Computed values

* BaTiO3 [C2221], Rb substituting for Ba (site 2 of 2), 1 in 6: PBEsol+U net magnetic moment of the simulation cell (spin only) 1 Bohr magnetons, largest on-site spin moment 0.446 Bohr magnetons
* Ga₄InN₆Y [Cm], C_N (site 3 of 4), x_C = 16.7%: DFT (r2SCAN) (remark: doubtful) net magnetic moment of the simulation cell (spin only) 0.996 Bohr magnetons, largest on-site spin moment 0.216 Bohr magnetons
* Al₃GaIn₃N₇ [R3m], V_In⁰ (site 3 of 3), 42-site supercell: DFT (LDA) (remark: doubtful: the moment doesn't fit the electron count, so bands are partly filled on this k-mesh) net magnetic moment of the simulation cell (spin only) 2.119 Bohr magnetons, largest on-site spin moment 0.759 Bohr magnetons
* α-Cl₃Tc, Se_Cl (site 2 of 3), 1 in every 18 substituted: hybrid DFT (HSE06) net magnetic moment of the simulation cell (spin only) 1 Bohr magnetons, largest on-site spin moment 1.543 Bohr magnetons
* Mg₅MnS₆ [C2/m], Fe_Mn, 1 in every 4 substituted: vdW-DF-cx net magnetic moment of the simulation cell (spin only) 19 Bohr magnetons, largest on-site spin moment 4.371 Bohr magnetons
* vysotskite (PdS), Fe_Pd (site 2 of 3), 1 in every 16 substituted: DFT (r2SCAN) (remark: doubtful: the run may have ended in a false, metastable or unconverged electronic or spin state) net magnetic moment of the simulation cell (spin only) 2.074 Bohr magnetons, largest on-site spin moment 2.270 Bohr magnetons
* grossite Al₄CaO₇, C_O (site 1 of 4), 1 in every 28 substituted: rMS-RPBEl net magnetic moment of the simulation cell (spin only) 2.001 Bohr magnetons, largest on-site spin moment 0.754 Bohr magnetons
* GaInLi₂Se₄ [I-4], V_In⁰, 40-site supercell: mBJ net magnetic moment of the simulation cell (spin only) 1 Bohr magnetons, largest on-site spin moment 0.146 Bohr magnetons
* fergusonite GdO₄Ta [C2/c], W_Gd, 1 in every 4 substituted: DFT (r2SCAN) net magnetic moment of the simulation cell (spin only) 24 Bohr magnetons, largest on-site spin moment 6.928 Bohr magnetons
* AlI₄In [P2₁/m], Iᵢ⁰, 24-site supercell: optB88-vdW (remark: doubtful) net magnetic moment of the simulation cell (spin only) 0.000 Bohr magnetons, largest on-site spin moment 0.000 Bohr magnetons
* FeNa₂Se₂ [Ibam], Ga_Fe, 1 in every 6 substituted: PBEsol+SOC (remark: not the ground state) net magnetic moment of the simulation cell (spin only) 18.98 Bohr magnetons, largest on-site spin moment 3.180 Bohr magnetons, largest orbital moment magnitude on any atom 0.112 Bohr magnetons
* AgInMnTe₃ [P1], Ag_Mn⁰, 36-site supercell: DFT-PBEsol (remark: doubtful: the moment doesn't fit the electron count, so bands are partly filled on this k-mesh) net magnetic moment of the simulation cell (spin only) 4.173 Bohr magnetons, largest on-site spin moment 4.136 Bohr magnetons
* tavorite-type FFeLiO₄S, V_S⁰, 32-site supercell: HISS (remark: doubtful: a reported test of magnetic order or of stability may not show what is said of it) net magnetic moment of the simulation cell (spin only) 0.000 Bohr magnetons, largest on-site spin moment 4.171 Bohr magnetons
* Mg2CdHgTe4 [I-4], As substituting for Te, 1 in 16: r2SCAN+D3(BJ) (remark: doubtful) net magnetic moment of the simulation cell (spin only) 0.307 Bohr magnetons, largest on-site spin moment 0.071 Bohr magnetons
* BaSrPt [F-43m], Au substituting for Pt, 1 in 8: DFT (r2SCAN) (remark: doubtful) net magnetic moment of the simulation cell (spin only) 0.500 Bohr magnetons, largest on-site spin moment 0.047 Bohr magnetons
* GeS₂ [P4₂/nmc], Sc_Ge, 1 in every 8 substituted: SOGGA11 (remark: doubtful: the moment doesn't fit the electron count, so bands are partly filled on this k-mesh) net magnetic moment of the simulation cell (spin only) 0.554 Bohr magnetons, largest on-site spin moment 0.068 Bohr magnetons